Relaxed structures from a DFT study of the etch step (*Si)SiI3 + HI(g) → *SiH + SiI4(g) (HI breaking the last Si-Si back bond) on Si(111), with one H on each top Si atom

They can include metastable forms, forms that only their symmetry keeps from distorting, and reference structures, such as a clean host or a free molecule. Many lattices were held, and may come from another functional. Learned potentials proposed many of the starting structures, and made any amorphous part.

A slab (18 H, 4 I and 55 Si atoms), relaxed in r2SCAN+rVV10 with the first 27 atoms held:
77
Lattice="11.531 0 0 -5.7655 9.9861 0 0 0 27.5" pbc="T T F"
H 1.922 1.11 6
H 5.765 1.11 6
H 9.609 1.11 6
H 0 4.438 6
H 3.844 4.438 6
H 7.687 4.438 6
H -1.922 7.767 6
H 1.922 7.767 6
H 5.766 7.767 6
Si 1.922 1.11 7.496
Si 5.765 1.11 7.496
Si 9.609 1.11 7.496
Si 0 4.438 7.496
Si 3.844 4.438 7.496
Si 7.687 4.438 7.496
Si -1.922 7.767 7.496
Si 1.922 7.767 7.496
Si 5.766 7.767 7.496
Si 0 0 8.28
Si 3.844 0 8.28
Si 7.687 0 8.28
Si -1.922 3.329 8.28
Si 1.922 3.329 8.28
Si 5.766 3.329 8.28
Si -3.844 6.657 8.28
Si 0 6.657 8.28
Si 3.844 6.657 8.28
Si 3.843 0.017 10.621
Si 7.692 0.004 10.627
Si 11.525 0.003 10.625
Si 1.923 3.329 10.639
Si 5.764 3.331 10.638
Si 9.611 3.321 10.624
Si 0.013 6.654 10.619
Si 3.844 6.658 10.637
Si 7.677 6.653 10.62
Si 0.001 2.22 11.424
Si 7.687 2.22 11.424
Si 1.932 5.544 11.445
Si 5.758 5.544 11.443
Si -1.92 5.55 11.359
Si -3.841 8.877 11.371
Si -0.004 8.878 11.369
Si 3.844 8.878 11.425
Si 3.843 2.233 11.451
Si -1.917 5.561 13.682
Si -3.832 8.875 13.698
Si -0.014 8.878 13.697
Si 0.003 2.219 13.779
Si 3.844 2.22 13.829
Si 7.69 2.222 13.778
Si 1.915 5.558 13.817
Si 5.775 5.558 13.817
Si 3.842 8.877 13.782
Si 1.916 1.076 14.523
Si 5.777 1.079 14.519
Si 9.612 1.111 14.539
Si -0.036 4.45 14.508
Si 7.73 4.455 14.503
Si -1.922 7.764 14.473
Si 1.888 7.799 14.514
Si 5.796 7.798 14.516
Si 3.844 4.452 14.615
H 1.903 0.953 16.007
H 5.797 0.962 16.004
H 9.611 1.111 16.036
H -0.152 4.506 15.992
H 7.852 4.511 15.986
H -1.922 7.743 15.965
H 1.781 7.866 15.997
H 5.897 7.866 16
Si 3.827 4.493 17.003
I 1.905 3.324 17.991
I 5.823 3.4 17.978
I 3.804 6.747 17.986
H 4.571 0.965 18.469
I -1.633 9.424 18.806

A slab (18 H, 4 I and 55 Si atoms), relaxed in r2SCAN+rVV10 with the first 27 atoms held:
77
Lattice="11.531 0 0 -5.7655 9.9861 0 0 0 27.5" pbc="T T F"
H 1.922 1.11 6
H 5.765 1.11 6
H 9.609 1.11 6
H 0 4.438 6
H 3.844 4.438 6
H 7.687 4.438 6
H -1.922 7.767 6
H 1.922 7.767 6
H 5.766 7.767 6
Si 1.922 1.11 7.496
Si 5.765 1.11 7.496
Si 9.609 1.11 7.496
Si 0 4.438 7.496
Si 3.844 4.438 7.496
Si 7.687 4.438 7.496
Si -1.922 7.767 7.496
Si 1.922 7.767 7.496
Si 5.766 7.767 7.496
Si 0 0 8.28
Si 3.844 0 8.28
Si 7.687 0 8.28
Si -1.922 3.329 8.28
Si 1.922 3.329 8.28
Si 5.766 3.329 8.28
Si -3.844 6.657 8.28
Si 0 6.657 8.28
Si 3.844 6.657 8.28
Si 3.844 0.012 10.619
Si 7.692 0.003 10.626
Si 11.522 0.004 10.623
Si 1.924 3.329 10.639
Si 5.765 3.328 10.638
Si 9.609 3.323 10.626
Si 0.015 6.649 10.62
Si 7.678 6.648 10.619
Si 3.845 6.656 10.639
Si 0.001 2.219 11.424
Si 3.845 2.227 11.445
Si 7.688 2.219 11.428
Si 1.934 5.541 11.45
Si 5.759 5.542 11.445
Si -1.917 5.551 11.369
Si -3.844 8.874 11.356
Si -0.002 8.873 11.367
Si 3.842 8.875 11.427
Si -1.915 5.562 13.695
Si -3.838 8.869 13.676
Si -0.012 8.868 13.691
Si 0.002 2.219 13.779
Si 3.847 2.207 13.818
Si 7.69 2.219 13.784
Si 1.92 5.551 13.826
Si 5.779 5.551 13.817
Si 3.841 8.874 13.783
Si 1.914 1.065 14.505
Si 5.778 1.067 14.515
Si 9.613 1.108 14.54
Si -0.031 4.447 14.519
Si 7.734 4.451 14.514
Si -1.929 7.772 14.467
Si 1.89 7.793 14.519
Si 5.795 7.793 14.51
Si 3.852 4.434 14.611
H 1.902 0.921 15.986
H 5.784 0.939 15.999
H 9.615 1.109 16.036
H -0.144 4.491 16.004
H 7.854 4.512 15.996
H -1.947 7.786 15.958
H 1.78 7.87 16.002
H 5.908 7.866 15.993
Si 3.886 4.434 16.995
I 1.947 3.247 17.976
I 5.847 3.329 17.981
I 3.822 6.688 17.972
H 0.47 5.561 18.437
I -0.61 6.739 18.732

A slab (18 H, 4 I and 55 Si atoms), relaxed in r2SCAN+rVV10 with the first 27 atoms held:
77
Lattice="11.531 0 0 -5.7655 9.9861 0 0 0 27.5" pbc="T T F"
H 1.922 1.11 6
H 5.765 1.11 6
H 9.609 1.11 6
H 0 4.438 6
H 3.844 4.438 6
H 7.687 4.438 6
H -1.922 7.767 6
H 1.922 7.767 6
H 5.766 7.767 6
Si 1.922 1.11 7.496
Si 5.765 1.11 7.496
Si 9.609 1.11 7.496
Si 0 4.438 7.496
Si 3.844 4.438 7.496
Si 7.687 4.438 7.496
Si -1.922 7.767 7.496
Si 1.922 7.767 7.496
Si 5.766 7.767 7.496
Si 0 0 8.28
Si 3.844 0 8.28
Si 7.687 0 8.28
Si -1.922 3.329 8.28
Si 1.922 3.329 8.28
Si 5.766 3.329 8.28
Si -3.844 6.657 8.28
Si 0 6.657 8.28
Si 3.844 6.657 8.28
Si 3.844 0.016 10.621
Si 7.692 0.002 10.626
Si 11.526 0.001 10.625
Si 1.924 3.327 10.638
Si 5.765 3.329 10.637
Si 9.611 3.319 10.624
Si 0.013 6.651 10.619
Si 3.845 6.656 10.637
Si 7.677 6.652 10.62
Si 0.002 2.218 11.423
Si 7.688 2.218 11.424
Si -1.919 5.548 11.36
Si 1.933 5.542 11.444
Si 5.759 5.542 11.443
Si -3.839 8.876 11.371
Si -0.003 8.875 11.37
Si 3.845 8.876 11.424
Si 3.844 2.231 11.451
Si -1.917 5.559 13.682
Si -3.83 8.874 13.698
Si -0.012 8.874 13.697
Si 0.004 2.216 13.778
Si 3.845 2.218 13.829
Si 7.691 2.218 13.778
Si 1.916 5.555 13.816
Si 5.777 5.555 13.816
Si 3.844 8.873 13.781
Si 1.917 1.074 14.523
Si 5.777 1.076 14.519
Si 9.613 1.107 14.539
Si -0.036 4.447 14.507
Si 7.73 4.451 14.504
Si -1.921 7.761 14.474
Si 1.89 7.795 14.513
Si 5.798 7.795 14.514
Si 3.846 4.45 14.614
H 1.903 0.954 16.008
H 5.797 0.959 16.004
H 9.613 1.107 16.035
H -0.151 4.502 15.99
H 7.85 4.505 15.987
H -1.921 7.74 15.966
H 1.787 7.86 15.997
H 5.9 7.863 15.998
Si 3.83 4.494 17.002
I 1.896 3.34 17.987
I 5.816 3.385 17.979
I 3.824 6.747 17.986
H 4.47 0.985 18.454
I -1.78 9.459 18.795

A slab (18 H, 4 I and 55 Si atoms), relaxed in r2SCAN+rVV10 with the first 27 atoms held:
77
Lattice="11.531 0 0 -5.7655 9.9861 0 0 0 27.5" pbc="T T F"
H 1.922 1.11 6
H 5.765 1.11 6
H 9.609 1.11 6
H 0 4.438 6
H 3.844 4.438 6
H 7.687 4.438 6
H -1.922 7.767 6
H 1.922 7.767 6
H 5.766 7.767 6
Si 1.922 1.11 7.496
Si 5.765 1.11 7.496
Si 9.609 1.11 7.496
Si 0 4.438 7.496
Si 3.844 4.438 7.496
Si 7.687 4.438 7.496
Si -1.922 7.767 7.496
Si 1.922 7.767 7.496
Si 5.766 7.767 7.496
Si 0 0 8.28
Si 3.844 0 8.28
Si 7.687 0 8.28
Si -1.922 3.329 8.28
Si 1.922 3.329 8.28
Si 5.766 3.329 8.28
Si -3.844 6.657 8.28
Si 0 6.657 8.28
Si 3.844 6.657 8.28
Si 0.001 0 10.616
Si 3.843 0.013 10.629
Si -1.921 3.329 10.617
Si 1.93 3.332 10.639
Si 5.76 3.333 10.638
Si 0.013 6.649 10.629
Si 3.845 6.65 10.637
Si 7.679 6.652 10.629
Si 1.919 9.984 10.617
Si 0.001 2.219 11.393
Si 7.689 2.216 11.389
Si -1.919 5.549 11.389
Si -3.841 8.875 11.388
Si -0.004 8.872 11.387
Si 3.844 8.877 11.389
Si 3.846 2.228 11.461
Si 1.933 5.543 11.462
Si 5.761 5.544 11.456
Si -0.003 2.216 13.731
Si 7.697 2.212 13.725
Si -1.919 5.549 13.725
Si -3.841 8.877 13.724
Si -0.008 8.87 13.724
Si 3.845 8.885 13.725
Si 3.848 2.217 13.843
Si 1.925 5.548 13.844
Si 5.776 5.551 13.834
Si 1.896 1.093 14.517
Si 5.801 1.086 14.51
Si 9.612 1.108 14.5
Si -0.025 4.421 14.518
Si 7.722 4.417 14.511
Si -1.927 7.763 14.494
Si 1.922 7.803 14.51
Si 5.766 7.803 14.511
Si 3.856 4.441 14.651
H 1.801 1.034 16.003
H 5.904 1.022 15.996
H 9.606 1.105 15.995
H -0.122 4.367 16.003
H 7.818 4.356 15.996
H -1.934 7.76 15.988
H 1.92 7.926 15.996
H 5.761 7.917 15.996
Si 3.874 4.451 17.062
H 0.05 8.869 17.736
I 3.886 2.194 18.046
I 1.927 5.594 18.043
I 5.835 5.583 18.042
I -0.818 8.388 19.012

A slab (18 H, 4 I and 55 Si atoms), relaxed in r2SCAN+rVV10 with the first 27 atoms held:
77
Lattice="11.531 0 0 -5.7655 9.9861 0 0 0 27.5" pbc="T T F"
H 1.922 1.11 6
H 5.765 1.11 6
H 9.609 1.11 6
H 0 4.438 6
H 3.844 4.438 6
H 7.687 4.438 6
H -1.922 7.767 6
H 1.922 7.767 6
H 5.766 7.767 6
Si 1.922 1.11 7.496
Si 5.765 1.11 7.496
Si 9.609 1.11 7.496
Si 0 4.438 7.496
Si 3.844 4.438 7.496
Si 7.687 4.438 7.496
Si -1.922 7.767 7.496
Si 1.922 7.767 7.496
Si 5.766 7.767 7.496
Si 0 0 8.28
Si 3.844 0 8.28
Si 7.687 0 8.28
Si -1.922 3.329 8.28
Si 1.922 3.329 8.28
Si 5.766 3.329 8.28
Si -3.844 6.657 8.28
Si 0 6.657 8.28
Si 3.844 6.657 8.28
Si 3.843 0.014 10.62
Si 7.693 0.003 10.626
Si 11.525 0.003 10.625
Si 1.923 3.329 10.639
Si 5.765 3.329 10.639
Si 9.611 3.32 10.624
Si 7.677 6.649 10.619
Si 0.014 6.651 10.619
Si 3.845 6.656 10.638
Si 0.002 2.218 11.426
Si 3.844 2.229 11.448
Si 7.688 2.219 11.426
Si -1.918 5.549 11.361
Si 1.933 5.543 11.447
Si 5.758 5.542 11.445
Si -3.842 8.873 11.365
Si -0.003 8.876 11.366
Si 3.845 8.876 11.427
Si -1.917 5.557 13.683
Si -3.833 8.867 13.689
Si -0.014 8.872 13.691
Si 0.003 2.216 13.783
Si 3.843 2.21 13.823
Si 7.689 2.219 13.782
Si 1.915 5.554 13.822
Si 5.775 5.553 13.819
Si 3.842 8.875 13.784
Si 1.916 1.065 14.516
Si 5.776 1.072 14.517
Si 9.611 1.108 14.542
Si -0.035 4.447 14.514
Si 7.73 4.451 14.508
Si -1.922 7.76 14.467
Si 1.888 7.796 14.517
Si 5.795 7.794 14.516
Si 3.846 4.44 14.613
H 1.907 0.926 15.998
H 5.789 0.946 16.001
H 9.611 1.109 16.038
H -0.151 4.504 15.998
H 7.854 4.51 15.99
H -1.923 7.751 15.958
H 1.773 7.874 15.999
H 5.902 7.867 16
Si 3.835 4.454 16.998
I 1.921 3.261 17.977
I 5.831 3.366 17.977
I 3.798 6.704 17.983
H 4.55 0.907 18.523
I -1.582 9.344 18.844
